Crystal  Symmetry  Functional  Average Y-site bond length (3 nearest neighbors) [Å]
Sc4YB2N7  Cm  DFT-PBE  2.228